Calculated properties

Crystal & Space group & System & Method & Remark & Result \\
\hline
amorphous Si3N4 with 4.3 NH2/nm² and 4.3 NH/nm² & - & band of the wag of NH2 bonded to Si (mixed with the rock of CH3 bonded to Si; the lower in wavenumber of 2 such; one mode per cell) at the reacting site after the step N-H* + SiMe3(NMe2) → N-SiMe3* + HNMe2, supercell cross-section 1.2 nm² & r²SCAN+rVV10 & not checked against measurements; one small patch, and a learned potential made the glass; the product may have lower forms; less sure, as it couples to atoms that were held & IR band intensity per simulation cell (electric field along the surface normal) 28 km/mol \\
wurtzite ZnO(10-10) bearing 11.9 F per nm² after fluorination & - & Cl atom (bonded to Hf, and to Zn of the surface) of intact adsorbed HfCl4, adsorbed at an areal density of 0.75/nm² & r²SCAN+rVV10 & the surface is metastable, as it has a lower form; at best metastable, as a reacted form is lower; a bond of the surface opens & length of the Cl–Hf bond 2.42 Å; Cl–Zn(surf) bond length 2.47 Å; height along the surface normal, measured from the adsorbate-free slab's topmost heavy atom 0.2 Å \\
Sb-doped Si3Ge (P-4m2, 1.04% of Si sites substituted, 3.8×10²⁰ cm⁻³) & - & ordered alloy, periodic neutral dopants, site beside 2 Si and 2 Ge, undoped r2SCAN lattice, site symmetry mm2, no SOC & LAK on r²SCAN geometries & not checked against measurements; another form is close in energy, and other methods may prefer it & Fermi-surface band velocity as a fraction of the undoped band's, corrected for folding by the dopant superlattice 0.99; Bloch character of the unfolded band at the Fermi energy 98 %; relative Sb weight in the band's Fermi-surface states 2.8 %; fraction of the band on the replaced host atom prior to doping, at the Fermi surface 0.7 % \\
monoclinic HfO2 & P21/c & F on O's site next to Sn on Hf's site, charge 0, spin 1/2, on the O site with 3 Hf at a mean 2.08 Å, about C1 symmetry, nucleus: Sn with 5 O at 2.05 to 2.32 Å and 1 F at 2.34 Å, part of the defect and with the most spin & HSE06 & this charge is never the stable one; the isotropic part lacks core polarization & smallest-magnitude principal value of the ¹¹⁹Sn hyperfine tensor -25406 MHz; principal ¹¹⁹Sn hyperfine coupling constant of intermediate magnitude -25419 MHz; tin-119 hyperfine tensor eigenvalue with the largest absolute value -25702 MHz \\
tetragonal Hf0.5Zr0.5O2:La,Ta (P42/nmc, 6.25% La and 6.25% Ta relative to all cations) & - & εxx = εyy = +2% referred to the polar phase's (001) plane, this phase's own lowest-energy orientation, one SQS realization, Hf14Zr14La2Ta2O64 & HSE06 on r²SCAN+rVV10 geometries & not checked against measurements; the tetragonal cell is distorted, and is tetragonal only on average & calculated energy band gap (counting any defect levels) 5.62 eV \\
splitting of Si(CH3)(OH)2–OSiH3 (a cluster mimicking low-k organosilica) at the Si–O bond by H3PO4 under aqueous conditions & - & 2 additional explicit water molecules, 1 M etchant, associative mechanism & ωB97M-V/C-PCM//B3LYP-D4 & this method missed its lab check & Gibbs free energy barrier at 25 °C (largest rise from the reactants or any preceding minimum) 77.1 kJ mol⁻¹; per-bond log10 TST rate (rate in s⁻¹) for 1 M etchant at T = 25 °C -0.7 \\
m-ZrO2 & - & C(O)–Si(Zr) pair, charge +1, spin 1/2, on the O site with 4 Zr at a mean 2.21 Å, about C1 symmetry, nucleus: Zr with 7 O at 2.02 to 2.41 Å, 3.39 Å from the atom with the most spin & r²SCAN on HSE06 geometries & this charge is never the stable one; the isotropic part is numerically unsure by about 3 MHz; the isotropic part lacks core polarization; in a test radical the isotropic part was over 25% off the all-electron value & ⁹¹Zr Fermi contact term A_iso -6.28 MHz \\
Cl-doped anatase TiO2 (I41/amd) with 1.56% of the O sites substituted (9.1×10²⁰ cm⁻³) & - & neutral-dopant supercell, cell held at the pristine r2SCAN lattice, mirror-only site symmetry, spin-orbit coupling omitted & TASK on r²SCAN geometries & not checked against measurements; another form is close in energy, and other methods may prefer it & ratio of free-electron concentration to dopant concentration 1 \\
cleavage of the Ti–O bond by aqueous OH⁻ in the Ti(OH)F2-OTi(OH)3 cluster model of TiO2 & - & 3 more waters included explicitly, 1 mol dm⁻³ etchant, proceeds by hydrolysis & LC-ωPBE-D3(BJ)/SMD//B3LYP-D4 & this method missed its lab check; the change with temperature is unreliable; the metal has fewer neighbors than in many solids, so may react far more easily than its film; the metal may hold too few waters; ωB97M-V's barriers on metals are below measured ones; forms with a further bridge, which can be much lower, were left out & per-bond log10 TST rate (rate in s⁻¹) for 1 M etchant at T = 80 °C 7.3 \\
reaction SiH4* → SiH3* + H* on Ru/Si-terminated CsCl-type RuSi(110) with 2.1 trimethylenemethane (tmm) per nm² preadsorbed & - & 0.97 nm² cell, tmm: trimethylenemethane & harmonic transition-state theory on RPBE//rev-vdW-DF2 & - & base-10 logarithm of the per-site reverse rate constant in s⁻¹ at 300 °C and unit coverages 9.2; log₁₀ of the reaction probability per gas-surface collision at 300 °C, without blocking by the layer 0.0 \\
Si & - & S(Si)–Te(Si) pair, charge +1, spin 1/2, about Cs symmetry, nucleus: Si with 4 Si at 2.35 to 2.37 Å, 3.75 Å from the atom with the most spin, mean of 2 alike & DD-PBE0 on HSE06 geometries & probably depends on the cell's size; sensitive to the k-mesh; the isotropic part lacks core polarization & isotropic part of the ²⁹Si hyperfine tensor -16.6 MHz; ²⁹Si anisotropic hyperfine parameter b (with A∥ = a + 2b) -0.77 MHz \\
zircon-type HfSiO4 & - & Ni(Hf) defect, charge -2, spin 1, about C2v symmetry, nucleus: Ni with 6 O at 2.07 to 2.20 Å, part of the defect and with the most spin & PBEsol on HSE06 geometries & not checked against measurements & ⁶¹Ni quadrupole coupling constant -12.2 MHz \\